Simulation summary

ordered CoGa0.5Al0.5 in Fm-3m, cubic, (110) surface plane, 4.0 Å film / PBEsol / γ_surf 2.20 J m⁻²
Mg4Zn3O7 in I4/mmm, tetragonal / PBEsol / bulk modulus B0 170 GPa
LaYP2 in R-3m, rhombohedral / SG4 / average DOS within approximately ±0.4 eV of the Fermi level 0.147 states/eV per atom
body-centered tetragonal In, gallium on a lattice site, 1 in 32 / PBEsol / substitution energy E_sub 0.14 eV
Co2Ga2Sn in P-3m1, neutral Ga vacancy, 30-atom cell / LDA (remark: doubtful) / net magnetic moment of the simulation cell (spin only) 0.000 μ_B / max. atomic spin moment ms 0.000 μ_B
InGa4AlSb6 in P2, monoclinic, neutral vacancy on the antimony sublattice (next to 4 Ga), 24-atom cell / r2SCANh / net magnetic moment of the simulation cell (spin only) 1 μ_B / max. atomic spin moment ms 0.103 μ_B
FeCoNi3 in Cmcm, orthorhombic, (010) surface plane, 17.3 Å film / PBEsol / γ_surf 2.82 J m⁻²
NdRuAsO in P4/nmm, tetragonal, (100) surface plane, 4.0 Å film / PBEsol+SOC / γ_surf 1.44 J m⁻²
Co5Cu2 in R-3m, rhombohedral, (11-20) surface plane, 3.7 Å film / PBEsol / magnetization M 1.29 μB per atom
Hf2Si in I4/mcm, tetragonal, substitutional gallium impurity at the hafnium site, 1 in 16 / r2SCAN+rVV10 / average DOS within approximately ±0.4 eV of the Fermi level 0.464 states/eV per atom
Rb2AuCuTe2, slab cut parallel to the (100) plane, about 8 Å thick (on the ordered crystal's own axes), with Cs for the outermost Rb / HISS / electron affinity (EA) 1.61 eV
CuPt-type PdAg, substitutional indium impurity at the palladium site, 1 in 16 / r2SCAN (remark: doubtful) / substitution energy E_sub -1.03 eV
phi-AgIn2 in I4/mcm, tetragonal / N12 / average DOS within approximately ±0.4 eV of the Fermi level 0.385 states/eV per atom
Co2Pd9Au in P4/mmm, Ni substituting for Co, 1 in 8 / PBEsol / average DOS within approximately ±0.4 eV of the Fermi level 1.315 states/eV per atom / spin polarization near EF -46.77 % / net magnetic moment of the simulation cell (spin only) 26.11 μ_B / max. atomic spin moment ms 2.133 μ_B
Fe5Pt4Pd in P2/m, monoclinic / PBEsol / longitudinal wave velocity of the polycrystalline aggregate 5.059 km/s / speed of sound (shear waves, polycrystal) 2.727 km/s / θD from elastic constants 381.8 K
ordered Cd0.25Hg0.75Te in R3m, rhombohedral, (11-20) surface plane, 9.2 Å film / r2SCAN+D3(BJ)-ATM (remark: doubtful: it includes the strain energy of another functional's geometry) / γ_surf 0.25 J m⁻²